Calculated properties

* WMoSe₄, two-dimensional crystal, biaxially strained in plane by +0.8%: DFT-PBE electron effective mass m* 0.42 m0